First-principles data

Compound  System  Theory  Remark  Result
SiO2(101)-supported Ag_5 (α-cristobalite phase, 2.4 –OSiMe3 and 2.4 –OH per nm² of surface)  lowest-energy isomer identified, without surface reaction  GGA-PBEsol  the same calculation in r2SCAN+rVV10 missed its lab check; may include a change of the surface itself; an atom lies within the surface; a cluster changed between flat and heaped in this method; the flat form isn't level  formation energy per atom relative to the bulk metal 1.51 eV; binding energy per atom relative to free atoms (positive = bound) 1.58 eV; E_3 + E_2 − EN (adsorbed clusters, N the total number of atoms) 1.45 eV
cluster of 6 Ni atoms on pristine, unpassivated wurtzite ZnO(10-10)  lowest-energy isomer identified, without surface reaction  rev-vdW-DF2  the same calculation in r2SCAN+rVV10 missed its lab check  formation energy per atom relative to the bulk metal 1.38 eV; E_4 + E_2 − EN (adsorbed clusters, N the total number of atoms) 1.55 eV
6-atom iron cluster supported on β-Si3N4(10-10) bearing 4.5 NH2 and 4.5 NH per square nanometre  lowest-energy isomer identified, without surface reaction  rev-vdW-DF2  the same calculation in r2SCAN+rVV10 missed its lab check  formation energy per atom relative to the bulk metal 1.92 eV; binding energy per atom relative to free atoms (positive = bound) 3.12 eV
2-atom Nb cluster on bare NiSi(010), in the setting Pnma, whose b is the shortest axis  minimum-energy geometry found, adsorbate–surface reaction allowed  RPBE  the same calculation in r2SCAN+rVV10 missed its lab check; it reacts with the surface, and a lower structure may well be missing; the thin slab distorts; the surface is metastable, as it has a lower form  formation energy per atom relative to the bulk metal 0.25 eV; binding energy per atom relative to free atoms (positive = bound) 6.14 eV